Calculated properties

Crystal	Symmetry	Case	Theory	Density of states within about 0.2 eV of the Fermi level [states/eV per atom]	Mean Fermi velocity [10⁵ m/s]
orthorhombic ScGe (scandium monogermanide)	Cmcm	+4.5% shear strain between [001] and [100]	WC	0.521	4.318